formula, space group, system, method, electron affinity [eV]
chalcopyrite NaPN2, I-42d, "(110) surface, 7.0 Å film", r2SCAN, 2.11
indium aluminum nitride (InAl2N3), -, "film with its surfaces parallel to the (11-20) planes, thickness t ≈ 10 Å (ordered-cell indices), Y substitution at the outermost In sites", PBEsol, 2.63